| Formula | System | Method | Remark | Result |
|---|---|---|---|---|
| single N atom adsorbed on graphene | - | transition-state theory on rev-vdW-DF2 | the same calculation in r2SCAN+rVV10 missed its lab check on barriers; the prefactor is assumed, and may be tenfold off | jump rate per path along the easiest diffusion direction at 25 °C 0.015 s⁻¹; jump rate per path along the easiest diffusion direction at 100 °C 16 s⁻¹; jump rate per path along the easiest diffusion direction at 250 °C 51000 s⁻¹; jump rate per path along the easiest diffusion direction at 400 °C 4.7e+06 s⁻¹ |
| wurtzite-type AlN with indium substituted on 41.7% of the cation sites | fully relaxed Al28In20N48 supercell, one special quasi-random structure | DFT-HSE06 | the same calculation in r2SCAN+rVV10 missed its lab check | squared thickness-mode coupling factor k_t² 5.0 % |
| [Ge(H2SiO4)(OH)4]²⁻ in aqueous solution | trigonal bipyramidal, singlet, ligand bound by 1 O, protonated at O ×2; ligand, in any protonation state: silicate | B3LYP-D4/C-PCM with no outer waters | - | O–H bond length for the most positively charged H 0.968 angstrom; ZPVE 241.3 kJ mol⁻¹; germanium coordination number (CN) 5 |
| gas-phase ion-pair formation e⁻ + RhCp(C2Me2)(CO) → RhCp(C2Me2)⁻ + CO⁺ + e⁻ | C2Me2: 2-butyne | B2GP-PLYP-D3(BJ)//ωB97X-D3(BJ) | not checked against measurements | 0 K thermochemical limit for the reaction 14.94 eV |
| a 4-atom Ru cluster on bare monoclinic ZrO2(-111) | unreacted with the surface | DFT-PBEsol | the same calculation in r2SCAN+rVV10 missed its lab check | energy of the heaped or upright form less the flat-lying form -0.11 eV |
| reaction Mo(CO)5(OH2)(g) + e⁻ → Mo(CO)5(g) + H2O⁺(g) + 2e⁻ | - | PBE0-D3(BJ)//ωB97X-D3(BJ) | not checked against measurements | 0 K thermochemical limit for the reaction 13.15 eV |
| α-gallium nitride | Be_Ga, spin magnetic moments of 1 and 0 μB in charge states 0 and -1, respectively | DFT-HSE06 | this level is far from its measurements; such values missed their lab check | effective phonon energy ħΩ in charge state 0, along the 0/-1 configuration coordinate 34 meV; relaxation energy in charge state -1, from the equilibrium geometry of charge state 0 1.21 eV; Huang-Rhys parameter for charge state -1, from the relaxed geometry of charge state 0 23; effective phonon energy ħΩ in charge state -1, along the 0/-1 configuration coordinate 50 meV; 0 K emission peak width (FWHM) for capture of a CBM electron by the 0 charge state 0.45 eV |
| germanium-doped ZrO2 in the polar Pca2_1 phase, Ge on 6.25% of cation sites | (111) layer strained biaxially by -2%, random alloy modelled by a single Zr30Ge2O64 SQS, no domain walls, long axis as 1 and polarization direction as 3, fluorite taken as the nonpolar reference | DFT-PBEsol | not checked against measurements | elastic constant C11 342 GPa; elastic constant C22 361 GPa; elastic constant C33 364 GPa; elastic constant C23 126 GPa; elastic constant C13 115 GPa; elastic constant C12 138 GPa |